DFT results

## intermetallic PdCu4Au5 in P4/mmm, #123
r2SCAN meta-GGA results
plasma energy: 6.87 eV
root mean square (RMS) electron velocity on the Fermi surface: 9.82 ×10⁵ m/s
resistivity–mean free path product (ρλ): 10.8 ×10⁻¹⁶ Ω m²
minimum unscreened plasma frequency: 6.79 eV
maximum plasma energy ħω_p: 7.03 eV
ρ × λ (best axis): 10.2 ×10⁻¹⁶ Ω m²